Simulation summary

Crystal	Symmetry	Case	Method	Remark	Result
GaSCl	Amm2	+1.5% (001) biaxial strain	HSE06+BSE	-	binding energy of the lowest zero-momentum exciton 0.926 eV; excitation energy of the lowest-lying bright excitonic state 3.507 eV; BSE refractive index at 589 nm 2.146
Mn2Ir2Co2GaSi	P-4m2	-0.75% (001) biaxial strain	HISS	-	volume per atom 13.0 Å³/atom
YTaN2O	Pmc21	-	r²SCAN+rVV10	doubtful	effective mass of electrons 1.06 m_e
Cu7Ag2	P-31m	-	rSCAN	doubtful: it includes the strain energy of another functional's geometry	E_f 0.10 eV atom⁻¹